First-principles data

We ran r2SCAN+rVV10 on a free-standing (001) film of 6 cation layers cut from monoclinic (P21/c) Hf0.5Zr0.5O2 (Hf and Zr in alternate planes, 2×1 cell, bare, doped with 1 Ge for Hf per 53 Å² cell, dopants in the second cation layer at the face with the lower vacuum level before doping) (remark: not checked against measurements) and found that its mean Δ bond vector, doped vs undoped, cation layer 1 from the face with the higher undoped vacuum level is 0.01 Å, its mean Δ bond vector, doped vs undoped, cation layer 2 from the face with the higher undoped vacuum level is 0.01 Å, its mean Δ bond vector, doped vs undoped, cation layer 3 from the face with the higher undoped vacuum level is 0.03 Å, its mean Δ bond vector, doped vs undoped, cation layer 4 from the face with the higher undoped vacuum level is 0.08 Å, its mean Δ bond vector, doped vs undoped, cation layer 5 from the face with the higher undoped vacuum level is 0.20 Å and its mean Δ bond vector, doped vs undoped, cation layer 6 from the face with the higher undoped vacuum level is 0.15 Å.

We ran r2SCAN ΔSCF on r2SCAN+rVV10 geometries on a Zn atom (in C2H5Zn; bonded to C, and to 2 O of the surface) of the adsorbed product of the step O-H* + ZnEt2 → O-ZnEt* + C2H6 on hydroxylated SnO<sub>2</sub>(110) surface of rutile carrying 4.7 terminal plus 4.7 bridging OH per nm² (coverage 0.78 per nm²) (remark: not checked against measurements; the product may have lower forms) and found that its Zn 2p3/2 CLS relative to Zn with 2 C neighbors in gaseous Zn(C2H5)2 is -1.19 eV, its initial-state part of the Zn 2p3/2 shift (relative to Zn bonded to 2 C in gaseous ZnEt2) is -0.27 eV and its final-state (screening) part of the Zn 2p3/2 shift (relative to Zn bonded to 2 C in gaseous ZnEt2) is -0.92 eV.